{"compound": "Ta2AgAl3", "space_group": "P63/mmc, #194", "method": "r2SCAN", "mean ε2 over 800–2500 nm (interband only, no Drude term)": 36}
{"compound": "CaY2Zn", "space_group": "P4/mmm", "method": "r2SCAN", "mean ε2 over 800–2500 nm (interband only, no Drude term)": 39}